Computed values

Formula & Space group & experiment & Functional & Result \\
\hline
PbHgP14 & Pnma & - & DFT-r2SCAN & theoretical density 3.87 g/cm³; energy of cohesion 3.23 eV per atom \\
TcAl2 & I4/mmm & - & DFT-r2SCAN & theoretical density 5.87 g/cm³; E_hull (compound itself excluded from the hull) 68 meV atom⁻¹; energy of cohesion 4.93 eV per atom; total DOS at the Fermi energy 0.66 per eV per atom \\
AlSiS3 & P-31m & - & r2SCAN+rVV10 & theoretical density 2.56 g/cm³; E_hull (compound itself excluded from the hull) 47 meV atom⁻¹; energy of cohesion 4.48 eV per atom \\
AlIrCa2 & R3m & - & DFT-r2SCAN & net spin moment 0.0 μ_B/atom \\
Sr3V2O8 & R-3m & - & DFT-r2SCAN & net spin moment 0.0 μ_B/atom \\
Pb2MgF6 & P-3m1 & - & DFT-HSE06 & computed minimum direct band gap 6.27 eV \\
cubic Laves phase lanthanum dialuminide & - & density = 4.74 g/cm³ (X-ray density) & DFT-r2SCAN & theoretical density 4.76 g/cm³; E_hull (compound itself excluded from the hull) -65 meV atom⁻¹; energy of cohesion 4.25 eV per atom; total DOS at the Fermi energy 0.62 per eV per atom \\
Ga3ZnLa & I-4m2 & - & DFT-r2SCAN & net spin moment 0.0 μ_B/atom \\